DFT results

crystal & space group & theory & result \\
\hline
UPbCs2S4 & P2/m & r2SCAN+rVV10 & electron effective mass m_e* along the b direction 2.7 m0; conduction-band effective mass along c 4.6 m0 \\
Bi2TlCl7 & P-1 & r2SCAN+rVV10 & calculated band-gap energy 3.58 eV \\
Rb2O2 & Cmce & r2SCAN with spin–orbit coupling & spin-orbit-induced spin splitting in the valence band 0.00 meV; valence-band spin-splitting constant 0.00 eV Å; CB spin splitting 0.00 meV; SOC-induced spin-splitting parameter α (conduction band) 0.00 eV Å \\
PaOTeI & R3m & r2SCAN+rVV10 & energy above the ground-state hull 11 meV per atom; E_coh 5.48 eV atom⁻¹; theoretical density 7.98 g cm⁻³; DFT+SOC formation energy -2.079 eV atom⁻¹ \\
Zr2ScYN4 & Imma & r2SCAN & Zr–N nearest-neighbor distance 2.26 Å; Sc–N nearest-neighbor distance 2.32 Å; Y–N nearest-neighbor distance 2.37 Å \\
PdRh3Ca2As4 & P-4m2 & r2SCAN & real relative permittivity (n² − k²) at 633 nm -4.9; ε″(633 nm) 8.7 \\
Zr2HfMgN & P4/mmm & r2SCAN & density of states at the Fermi energy including spin-orbit interaction 0.55 per eV per atom; cohesive energy including spin-orbit coupling 5.51 eV atom⁻¹ \\
VZnCsCl6 & C2 & r2SCAN+U+rVV10 & Cl 3p orbital occupancy per atom 5.6; VBM-referenced center of mass of the occupied Cl 3p partial DOS -2.30 eV \\
IrTl2Li2O6 & C2/m & HSE06 & calculated band-gap energy 0.00 eV \\
GaO & Immm & HSE06 & calculated min. direct gap 3.13 eV; calculated SOC-corrected band gap 3.11 eV \\
AuAsF6 & Ia-3 & r2SCAN & elastic tensor component C11 59.2 GPa; elastic tensor component C12 31.6 GPa; elastic tensor component C44 1.8 GPa \\
PaCs2OBr5 & I4mm & r2SCAN+rVV10 & Cs 5p orbital occupancy per atom 6.0; VBM-referenced center of mass of the occupied Cs 5p partial DOS -6.51 eV; Pa 6d orbital occupancy per atom 1.9; VBM-referenced center of mass of the occupied Pa 6d partial DOS -2.22 eV; Pa 5f orbital occupancy per atom 1.6; VBM-referenced center of mass of the occupied Pa 5f partial DOS -1.14 eV \\
Ga3Zn2Sc & Cmmm & r2SCAN & shortest Zn–Zn bond length 2.70 Å; Zn–Ga nearest-neighbor distance 2.74 Å; Sc–Ga nearest-neighbor distance 2.82 Å \\
Hf3CN2 & P-3m1 & r2SCAN & ratio of absorption cross-section to particle volume for a small sphere suspended in water at wavelengths of 400 to 700 nm 47 μm²/μm³; ratio of absorption cross-section to particle volume for a small sphere suspended in water at wavelengths of 700 to 1350 nm 1.3 μm²/μm³ \\
AlTe & P-3m1 & r2SCAN+rVV10 & zz component of the Al electric-field-gradient tensor in its principal axis system -3.48 ×10²¹ V/m²; EFG asymmetry (Al) 0.00; Al quadrupolar coupling constant C_Q (absolute value) 12.3 MHz; position of the highest-frequency peak in the aluminum NQR spectrum 3.70 MHz; zz component of the Te electric-field-gradient tensor in its principal axis system -14.9 ×10²¹ V/m²; EFG asymmetry (Te) 0.00 \\
InAu6Pd & Amm2 & r2SCAN & density of states at the Fermi energy including spin-orbit interaction 0.34 per eV per atom \\